hybrid DFT (HSE06) predicts that the (100) surface of Ca3Mg2Ga (space group Cmmm) (8.0 Å film) has a work function Φ of 3.17 eV.
DFT (PBEsol) predicts that Au5Zn4Al(1 1 0) (space group P4/mmm) (8.9 Å thick layer) has a work function Φ of 4.83 eV.
DFT (r2SCAN) gives YbGdCu4 (space group I-4m2) a V/N of 16.4 Å3/atom.
DFT (r2SCAN) gives a neutral Zr-on-Hf antisite (site 2 of 2) in Hf3Zr2S8Te2 (space group P-3m1) (45-atom cell) a density of states N(E) averaged over approximately EF ± 0.4 eV of 0.229 states/eV per atom.
DFT (r2SCAN) predicts that the (010) surface of Bi3TeSe3 (space group P21/m) (8.1 Å film) has an ionization energy of 4.92 eV.
DFT (LDA) predicts that Ga3Bi (space group P63/mmc) (remark: doubtful) has a density of states N(E) averaged over approximately EF ± 0.2 eV of 0.400 states/eV per atom.
HSE12 predicts that CoAuCu4Sn6(1 0 0) (space group C2/m) (18.7 Å thick layer) has a density of states N(E) averaged over approximately EF ± 0.2 eV of 0.333 states/eV per atom.
DFT (PBEsol) predicts that Al7P2As5 (space group I-4m2) has a calculated largest gap near EF of 1.311 eV and a calculated E_gap (HOMO-LUMO) of 1.311 eV.
PET-OMat-S (machine-learned potential) gives Li substituting for Mg in MgPt3O6 (space group Cmmm) (1 in 4) a substitution energy E_sub of 2.11 eV.
DFT (r2SCAN) predicts that a neutral La antisite on the Hf site (La_Hf) in La2HfO5 (space group Cmcm) (pure-element reservoirs, 48-atom supercell) has a formation enthalpy of 3.81 eV.
DFT (LDA) gives Ru2CoNi(11-20) (space group P-6m2) (7.8 Å thick layer) a work function Φ of 4.83 eV.
DFT (r2SCAN) gives a neutral vacant Ag site (Va_Ag) (site 2 of 3) in Au6Ag5Ge (space group Immm) (36-site supercell) a density of states N(E) averaged over approximately EF ± 0.4 eV of 0.296 states/eV per atom.
HISS+SOC gives a sheet of SnZrBr6 (space group C2/m) (2 layers) a calculated electronic band gap of 2.97 eV.
As measured, MoNi4 (I4/m) has a = 5.73, c = 3.57 Å (D1a). DFT (r2SCAN) gives MoNi4 (space group I4/m) a lattice parameter a of 5.672 Å, a unit cell dimension c of 3.520 Å, a density of 9.698 g/cm^3, an average distance from each atom to its closest neighbor of 2.507 Å and a mean interatomic distance between molybdenum and its 12 nearest neighbouring atoms of 2.524 Å.
DFT (PBEsol) predicts that La2PdPtSi2 (space group Pc) has a ΔHf of -1.05 eV per atom.
DFT (r2SCAN) gives a neutral vacant Ga site (Va_Ga) (site 1 of 3) in ordered In0.2Ga0.6Al0.2N (space group R3m) (40-site supercell) an average outward displacement of the defect's nearest neighbors of 0.217 Å and a maximum host-atom displacement Δr_max of 0.247 Å.